| compound | symmetry | case | functional | result |
|---|---|---|---|---|
| Rb2ZnGeS4 | I-42m | - | GGA-PBEsol | volume 24.4 Å³/atom |
| Sr2SeI2 | P-3m1 | on the lattice of Sr2TeI2 | rVV10 | computed E<sub>g</sub> 2.79 eV |